First-principles data

Crystal & Symmetry & System & Functional & Remark & Result & measured \\
\hline
(10$\bar{1}$0) S1 Zn1 surface & P3m1 & top layer Zn$_2$S$_2$, then Zn$_3$S$_3$, from the bulk band edges & r2SCAN & - & ionization potential 6.51 eV & S1 Zn1 (phase not stated): ionisation energy = 7.5 eV (photothreshold) \\
Ca2GeO4 & Pnma & interstitial H, in the growth that favours it most & r²SCAN with HSE06 band edges & - & energy of defect formation with the Fermi level at the gap centre 0.67 eV & - \\
Al1 Ga4 Sb5 & R3m & V$_{\mathrm{Al}}$ center & r²SCAN+rVV10 with HSE06 band edges & - & number of unpaired spins in charge state +1 0.00; number of unpaired spins in charge state -1 0.00; number of unpaired spins in charge state -2 1; number of unpaired spins in charge state -3 0.00 & - \\
(100) Ba1 Ca4 Cu2 N4 surface & P4/ncc & top layer half a plane of Ba, then CaN, from the bulk band edges & r2SCAN & - & electron affinity χ 1.49 eV & - \\
mitscherlichite (K$_2$CuCl$_4$·2H$_2$O) & - & (101) surface plane, top layer H, then Cl, from the bulk band edges & HSE06 & - & ionization potential 6.61 eV & - \\
Fe1 Nb1 Se2 & P2$_1$/c & - & r²SCAN+rVV10 & - & exfoliation energy 21.8 meV Å⁻²; E$_{exfol}$/atom 66 meV per atom; density of states D(E$_F$) of the free-standing layer 0.18 per eV per atom; single-layer band overlap 0.12 eV; single-layer work function Φ 4.74 eV & - \\
cubic CdTe & - & As$_{\mathrm{Te}}$ center & HSE06 & the host may rearrange around As_Te(+1) & metastable (+/0) level relative to the valence band maximum 0.23 eV; metastable (+/0) level's depth below the conduction band minimum 1.28 eV & - \\
(100) Al1 Ga7 Sb8 surface & F$\bar{4}$3m & top layer half a plane of Ga, then 4 Sb & r²SCAN+rVV10 & - & surface relaxation Δz of the outer Ga atoms (relative to the slab center, outward positive) -1.31 Å & - \\
orthorhombic LaScO$_3$ & Pnma & V$_{\mathrm{O}}$ center, 4c position, (x, y, z) = (0.47, 0.25, 0.6) & HSE06 & further charges may be stable & (2+/+) level relative to the valence band maximum 3.22 eV; (2+/+) level's depth below the conduction band minimum 2.63 eV; (+/0) level relative to the valence band maximum 4.18 eV; (+/0) level's depth below the conduction band minimum 1.67 eV & - \\
(01$\bar{1}$2) Ba1 Ni2 O8 P2 surface & R$\bar{3}$ & top layer O, then Ni, from the bulk band edges & HSE06 & - & ionization potential 7.60 eV & - \\
(001) As4 Mg1 Sn2 Zn1 surface & I$\bar{4}$ & top layer half a plane of As, then ZnSn, from the bulk band edges & r²SCAN+rVV10 & - & electron affinity χ 4.60 eV & - \\
(011) Cu1 P3 Si2 surface & Imm2 & top layer Cu, then P & r2SCAN & - & WF 5.21 eV & - \\